Simulation summary

According to r2SCAN, AgK$_{2}$Cl (Cmcm) (remark: without LO-TO splitting) has a highest optical phonon frequency at Γ of 170 cm^-1.

At the r2SCAN level, MgFePd6 (Fmm2) shows a magnetization M of 0.61 Bohr magnetons per atom.

At the PBEsol level, In$_{5}$AuSc (P4/mmm) (-3% [001] uniaxial strain, lateral dimensions fixed) shows a computed bandgap of 0.00 eV.

According to PBEsol, ε-Fe$_{3}$N (90° spiral magnetic order) has a mean nearest-neighbour distance of 1.877 angstrom.

At the PBEsol+U level, CrSr$_{2}$SbO$_{6}$ (C2/m) (magnetic ordering: UUD) shows a magnetization M of 0.10 Bohr magnetons per atom.

At the HSE06 level, ZrHf$_{2}$Cu$_{6}$As$_{6}$ (P$\bar{3}$1m) shows a computed bandgap of 0.00 eV.

At the r2SCAN+rVV10 level, VMo$_{3}$Se$_{8}$ (Pmm2) shows a computed bandgap of 0.00 eV.

At the rev-vdW-DF2 level, SnSr$_{2}$I$_{6}$ (R$\bar{3}$m) shows a direction-averaged hole mass m$_{h}$ (harmonic mean) of 2.171 m₀.